rev-vdW-DF2 run on the reaction HCHO* → HCO* + H* on Mo(110) precovered with 4.5 N(CH3)2 per nm², 1.12 nm² cell (remark: this method missed its lab check on clean surfaces' barriers; the layer rearranges into a higher form than its reference, and a lower one may exist) finished: activation energy from the adsorbed reactant = 0.50 eV, activation energy of the reverse reaction from the separately adsorbed products = 1.02 eV, change in apparent activation energy relative to the clean surface, both measured from the gas phase = 0.60 eV
r2SCAN+rVV10//rev-vdW-DF2 run on the reaction BH2OC(CF3)(CHC(CF3)(O))* → BHOC(CF3)(CHC(CF3)(O))* + H* on Ir(100) (remark: the same calculation in rev-vdW-DF2 missed its lab check; a lower, chelated state may have been missed) finished: activation energy from the adsorbed reactant = 0.00 eV
r2SCAN+rVV10//rev-vdW-DF2 run on the reaction Rh(acac)(cod)* → Rh(acac)* + cod* on Rh(211) precovered with 7.3 CO per nm², 1.78 nm² cell, acac: acetylacetonate, cod: 1,5-cyclooctadiene (remark: the same calculation in rev-vdW-DF2 missed its lab check on clean surfaces' barriers; DFT didn't follow the whole path; the slab's lower magnetic state isn't used) finished: activation energy from the adsorbed reactant = 2.70 eV, transition-state energy relative to the gas-phase reactant = 0.03 eV
r2SCAN+rVV10//rev-vdW-DF2 run on the reaction H2* → 2 H* on Ru(0001) precovered with 6.9 Cl per nm², 1.02 nm² cell (remark: the same calculation in rev-vdW-DF2 missed its lab check on clean surfaces' barriers; the top lies below the separated reactants or products) finished: activation energy from the adsorbed reactant = -0.07 eV, activation energy of the reverse reaction from the separately adsorbed products = 0.68 eV